1. ScNiCu2 (R-3m): DFT (r2SCAN) formation energy -0.25 eV per atom
2. MnO2Rb (P-1, #2): DFT (r2SCAN) formation energy -1.97 eV per atom
3. O2Sr (Immm, #71): DFT (r2SCAN) formation energy -2.08 eV per atom [experimental value: O2Sr (I4/mmm): formation enthalpy -153.6 kcal/mol, or -2.22 eV/atom (298 K)]
4. tetragonal MgO6Sr2W: r²SCAN+U formation energy -3.01 eV per atom
5. chalcopyrite AgInS2 (I-42d, #122): HSE06+D3 formation energy -0.53 eV per atom
6. O6SbScZn2 (R3, #146): r²SCANh formation energy -2.21 eV per atom
7. B2CrW (Amm2, #38): DFT (r2SCAN) formation energy -0.40 eV per atom
8. Gd3InO6 (R-3, #148): DFT (r2SCAN) formation energy -3.25 eV per atom
9. CaFe2Si2 (I4/mmm, #139): DFT (r2SCAN) formation energy -0.35 eV per atom
10. Tb2Fe14Ga3C2 (C2/m): DFT (r2SCAN) formation energy -0.11 eV per atom
11. Pd5Sr7 (C2/m, #12): DFT (r2SCAN) formation energy -0.47 eV per atom
12. DyNiZn (P-62m, #189): DFT (r2SCAN) formation energy -0.46 eV per atom
13. BaCoRuP2 (I-4m2): r²SCAN+rVV10 formation energy -0.96 eV per atom
14. O6Sc3Y (Ia-3, #206): r²SCAN+rVV10 formation energy -3.88 eV per atom
15. LaAg2Al3 (P6/mmm): DFT (r2SCAN) formation energy -0.42 eV per atom
16. TiTa6Mo5 (P4/mmm): r²SCAN+rVV10 formation energy -0.14 eV per atom